ThFe4P12 (space group Im-3) was studied in r2SCAN, where its average partial charge on thorium by Bader partitioning equals 1.99 e, its average partial charge on iron by Bader partitioning equals 0.26 e and its average partial charge on phosphorus by Bader partitioning equals -0.25 e.